- Er2TeSe2 in Immm: r2SCAN+rVV10 E_form -1.99 eV per atom
- GaZnIrCo in F-43m: r²SCAN E_form -0.28 eV per atom
- ZnSrBaN2 in I4mm: r²SCAN E_form -0.64 eV per atom
- Ga3CuNi5 in P6_3/mcm: r²SCAN E_form -0.29 eV per atom